amorphous mixed oxide of indium, gallium and zinc in the atomic proportions 2:1:2, O atom (bonded to 2 In and 2 Ga at 1.96 to 2.34 Å), quenched sample no. 4, free of defects by r2SCAN with semicore states (remark: such values missed their lab check; a learned potential made the glass) => ¹⁷O quadrupolar coupling constant C_Q 2.40 MHz
oxygen vacancy (V_O) in the vicinity of the Al2O3/GaN(0001) interface, 1.1 Å into the amorphous Al2O3 from interface 1, the Ga face, (0001), of GaN against Al2O3, at a site bonded to 2 Al + 1 Ga, Fermi level at the VBM of GaN, against O2 molecules by HSE (remark: one site in one model; includes a wider rearrangement of the stack; not converged with the cell's size; not checked against measurements) => defect formation energy in charge state +1 3.39 eV
adsorbed cyclo[C(CH(CH3)2)CH2CH2CH(CH3)CH2CH2] on the Ru(10-11) surface by rev-vdW-DF2 (remark: this method missed its lab check) => formation energy w.r.t. CH4(g) + H2(g) 5.72 eV
amorphous mixed oxide of indium, gallium and zinc in the atomic proportions 2:2:1, In atom (with a share of the trapped electrons; neighbours O at 2.15, 2.21, 2.23, 2.24 and 2.30 Å; nearest metal In at 2.90 Å; 4.12 Å from the defect) at interstitial H (charge -1; as a hydroxyl; nearest metals In at 2.6 Å, In at 2.6 Å, In at 2.7 Å, Ga at 2.8 Å and In at 2.8 Å) by r²SCAN (remark: such values missed their lab check, which had only other elements; a learned potential made the glass; it may ionize in a larger cell; metals trap two of the electrons, and in HSE06 such forms are almost never as stable as charge +1) => ¹¹⁵In quadrupole coupling C_Q (eQV_zz/h) 117 MHz, quadrupolar asymmetry 0.67